Q: What does r²SCAN+rVV10//rev-vdW-DF2 give for the SiHI3(a) → SiHI2(a) + I(a) step on the C49-TiSi2(021) slab terminated by Si (bulk cell with a < c < b) (remark: not checked against measurements; the surface itself rearranges)?
A: The surface reaction energy ΔE, each adsorbate in its own cell is -1.88 eV.

Task: estimate the rev-vdW-DF2//r²SCAN+rVV10 result for the reaction MoO2Cl2 → MoO2Cl* + Cl* on TiN(100) (clean surface) (1.16 nm² cell) (remark: not checked against measurements).
Answer: reaction energy to the adsorbed products, relative to the separated reactants -3.53 eV

Task: estimate the rev-vdW-DF2 result for (CH3)3CNH* + O* -> (CH3)3CN* + OH* on Mo (110) (remark: not checked against measurements).
Answer: surface reaction energy ΔE, each adsorbate in its own cell 0.00 eV

Task: estimate the rev-vdW-DF2//r²SCAN+rVV10 result for the reaction HfCp(NMe2)3 → C11H22HfN3* + H* (by C-H scission; HfCp(NMe2)3 = (cyclopentadienyl)tris(dimethylamido)hafnium) at a full inhibitor layer of methanesulfonic acid (bound by MeSO3H → CH3SO3* + ½ H2; 5.7 per nm²) on clean Ru(0001) surface (1.57 nm² cell) (remark: not checked against measurements; a product has no bond to the surface, and might desorb; includes a rearrangement of the surface; the inhibitors move aside, over an unknown barrier).
Answer: reaction energy to the adsorbed products, relative to the separated reactants -0.74 eV